{"formula": "clean (110) surface of tungsten", "case": "reaction [C4H9S]* + AlCl3 → Cl* + [C4H9S]AlCl2* at a full inhibitor layer of butanethiol (bound by BuSH → C4H9S* + ½ H2; 6.1 per nm²), A = 1.48 nm² per cell", "xc": "r²SCAN+rVV10", "remark": "not checked against measurements; other bonds change too", "reaction energy with the products still adsorbed, referenced to the separated reactants [eV]": -0.04, "reaction energy including product desorption, relative to the separated reactants [eV]": 2.16}
{"formula": "non-crystalline HfO2 with 6.7 surface OH groups per square nanometer", "case": "reaction O-H* + LaCp3 → O-La(C5H5)2* + CpH (LaCp3 = tris(cyclopentadienyl)lanthanum) at a full inhibitor layer of butanethiol (bound by BuSH + OH* → C4H9S* + H2O; 3.3 per nm²), supercell area 1.19 nm², p_gas = 10 Pa", "xc": "transition-state theory on HSE06-D3(BJ)//r²SCAN+rVV10", "remark": "not checked against measurements; one patch of a glass that a learned potential made; the inhibitors move aside, over an unknown barrier; with estimated vibrations", "log10 of the net rate per site in s⁻¹ at 150 °C, for this reaction in the absence of competing ones": -10.2, "log10 of the net rate per site in s⁻¹ at 250 °C, for this reaction in the absence of competing ones": -8.6, "log10 of the net rate per site in s⁻¹ at 350 °C, for this reaction in the absence of competing ones": -7.6}
{"formula": "non-crystalline SiO2 with 4.1 surface OH groups per square nanometer", "case": "reaction RuCpEt(CO)2 → Ru(C5H5)Et(CO)* + CO (RuCpEt(CO)2 = dicarbonyl(cyclopentadienyl)(ethyl)ruthenium) at a full inhibitor layer of bis(dimethylamino)dimethylsilane (bound by SiMe2(NMe2)2 + H* → SiC4H12N* + C2H7N; 2.1 per nm²), supercell area 1.45 nm², p_gas = 10 Pa", "xc": "transition-state theory on ωB97M-V//r²SCAN+rVV10", "remark": "not checked against measurements; from a constrained structure, not a true saddle; one patch of a glass that a learned potential made; the slab has a lower form; with estimated vibrations", "log10(k/s⁻¹) from the adsorbed state at 250 °C": -9.7}
{"formula": "clean TiN(100)", "case": "Co(CO)3(NO) adsorbed on a full inhibitor layer of aniline (bound by aniline → C6H6N* + ½ H2; 4.5 per nm²), less one molecule per cell,, A = 1.78 nm² per cell", "xc": "transition-state theory on r²SCAN+rVV10", "remark": "not checked against measurements; it binds more strongly between the inhibitors; rates may be too high at low temperature; with estimated vibrations", "Arrhenius activation energy for molecular desorption (250 °C) [eV]": 0.42, "log₁₀ of the Arrhenius prefactor for desorption of the intact molecule, in s⁻¹, at 250 °C": 16.8, "log10 of the molecular desorption rate constant in s⁻¹ at 150 °C": 11.7, "log10 of the molecular desorption rate constant in s⁻¹ at 250 °C": 12.7}
{"formula": "clean (0001) surface of ruthenium", "case": "reaction Hf(NMe2)4 → Hf(NMe2)3* + NMe2* (Hf(NMe2)4 = tetrakis(dimethylamido)hafnium) at a full inhibitor layer of p-toluidine (bound by toluidine → C7H8N* + ½ H2; 1.9 per nm²), supercell area 1.57 nm², p_gas = 10 Pa", "xc": "transition-state theory on rev-vdW-DF2//r²SCAN+rVV10", "remark": "not checked against measurements; from a constrained structure, not a true saddle; the inhibitors move aside, over an unknown barrier; the product can fall back, so it assumes a further step that takes 1 s; with estimated vibrations", "log10 of the net rate per site in s⁻¹ at 150 °C, for this reaction in the absence of competing ones": -21.9, "log10 of the net rate per site in s⁻¹ at 250 °C, for this reaction in the absence of competing ones": -21.5, "log10 of the net rate per site in s⁻¹ at 350 °C, for this reaction in the absence of competing ones": -21.2}
{"formula": "amorphous Si3N4 with 4.3 NH2 and 4.3 NH per nm²", "case": "reaction [C5H7O2]* + Mo(C6H6)2 → [C5H7O2]Mo(C6H6)* + C6H6 at a full inhibitor layer of acetylacetone (enol) (bound by Hacac + NH2* → C5H7O2* + NH3; 3.4 per nm²), 1.16 nm² cell", "xc": "HSE06-D3(BJ)//r²SCAN+rVV10", "remark": "not checked against measurements; from a constrained structure, not a true saddle; its edge-sharing tetrahedra may be unusually reactive; one patch of a glass that a learned potential made; the slab has a lower form; the top may be a constrained point on the way into the layer", "E_TS − E_IS, with the adsorbed state as initial state (IS) [eV]": 1.97}
{"formula": "clean (111) surface of copper", "case": "reaction [C4H9S]* + Ru(EtCp)(dmpd) → dmpd* + [C4H9S]Ru(EtCp) (Ru(EtCp)(dmpd) = (2,4-dimethylpentadienyl)(ethylcyclopentadienyl)ruthenium) at a full inhibitor layer of butanethiol (bound by BuSH → C4H9S* + ½ H2; 6.1 per nm²), supercell area 1.48 nm², p_gas = 10 Pa", "xc": "transition-state theory on optB88-vdW//r²SCAN+rVV10", "remark": "not checked against measurements; a surface atom is drawn up, over an unknown barrier; an inhibitor lifts off the surface, over an unknown barrier; from a constrained structure, not a true saddle; its electronic state is in doubt; the final products' energy is unknown; with estimated vibrations", "log10 of the net rate per site in s⁻¹ at 150 °C, for this reaction in the absence of competing ones": -43.6, "log10 of the net rate per site in s⁻¹ at 250 °C, for this reaction in the absence of competing ones": -35.4, "log10 of the net rate per site in s⁻¹ at 350 °C, for this reaction in the absence of competing ones": -29.9}
{"formula": "amorphous Al2O3 with 7.2 OH per nm²", "case": "reaction O-H* + Ru(EtCp)(dmpd) → O-Ru(dmpd)* + EtCpH (Ru(EtCp)(dmpd) = (2,4-dimethylpentadienyl)(ethylcyclopentadienyl)ruthenium), 1.11 nm² cell, gas at 10 Pa", "xc": "transition-state theory on ωB97M-V//r²SCAN+rVV10", "remark": "r2SCAN+rVV10 missed its lab check on sticking probabilities; crowded by its periodic images; one patch of a glass that a learned potential made; the slab has a lower form", "log10(k/s⁻¹) from the adsorbed state at 250 °C": -8.1}
{"formula": "Mo(110), with half a layer of O in threefold hollows (2×1)", "case": "reaction [C4H9S]* + MoCl5 → Cl* + [C4H9S]MoCl4 at a full inhibitor layer of butanethiol (bound by BuSH → C4H9S* + ½ H2; 5.0 per nm²), 1.82 nm² cell, gas at 10 Pa", "xc": "transition-state theory on optB88-vdW//r²SCAN+rVV10", "remark": "not checked against measurements; an unconfirmed saddle; each molecule is taken to wait as the bound ion; with estimated vibrations", "log10 of the reverse rate constant in s⁻¹ at 400 °C": 0.1, "log10 of the reactive sticking coefficient at 400 °C": -6.6}
{"formula": "amorphous MoO3 with 4.1 OH per nm² (a model of molybdenum's native oxide), carrying the product of O-H* + Ru(C6H6)(chd) → O-Ru(C6H6)(chd·H)*", "case": "reaction Ru(C6H6)(chd·H)* + H2 → RuH(C6H6)* + chd·H2, A = 1.46 nm² per cell", "xc": "optB88-vdW//r²SCAN+rVV10", "remark": "not checked against measurements; a lower path may exist; one patch of a glass that a learned potential made; the precursor's own reaction is doubtful", "E_TS − E_IS, with the adsorbed state as initial state (IS) [eV]": 1.67, "transition-state energy relative to the separated reactants [eV]": 1.51}